First-principles data

According to HSE, the carbon-zirconium pair (CAl–ZrAl) in α-aluminum(III) oxide (R-3c, No. 167) (charge -1, spin 1/2, about C1 symmetry, nucleus: Al with 6 O at 1.81 to 1.97 Å, 2.68 Å from the atom with the most spin) (remark: this charge is never the stable one; the isotropic part lacks core polarization) has an isotropic ²⁷Al HFCC of 59.6 MHz and a ²⁷Al anisotropic hyperfine constant b (A∥ = a + 2b) of 2.92 MHz.